Simulation summary

## BaTiO3 perovskite with 2 N on O sites and 1 oxygen vacancy per 8 f.u., lowest-energy configuration found, zero stress, space group P1, pseudocubic axes with a ≤ b ≤ c
PBEsol on r²SCAN+rVV10 geometries results
remark: not checked against measurements
average Born effective charge of Ba along the a axis: 2.70 e
average Born effective charge of Ba along the b axis: 2.71 e
⟨Z*cc⟩ of Ba: 2.88 e
average Born effective charge of Ti along the a axis: 6.43 e
average Born effective charge of Ti along the b axis: 5.98 e
⟨Z*cc⟩ of Ti: 5.39 e